{"compound": "Ta substituting for Co at the coincidence interface of Si-terminated CoSi2(111) with two sheets of graphene", "system": "one solute atom per 1.10 nm², matched at 3:7 surface cells, rotated by 10.9°, graphene strained by 0.1% and 0.1%", "method": "r2SCAN+rVV10", "remark": "not checked against measurements; an idealized interface, with no sites tried inside the graphene; a lower, rearranged form isn't counted", "segregation energy from its most stable form, off the lattice sites beside an empty Co site, in bulk CoSi2 (negative if bound) (most stable site) [eV]": -0.72}
{"compound": "W-for-Co substitution at the coincidence-site-lattice interface of CoSi2(111) (Si-terminated) and β-Si3N4(0001)", "system": "one solute atom per 0.49 nm², matched at 4:1 surface cells, rotated by 0°, Si3N4 strained by -1.2% and -1.2%", "method": "DFT (r2SCAN)", "remark": "not checked against measurements; an idealized interface, with no sites tried inside the Si3N4; depends on the coverage, as the cell is narrow", "segregation energy from its most stable form, off the lattice sites beside an empty Co site, in bulk CoSi2 (negative if bound) (most stable site) [eV]": -1.18}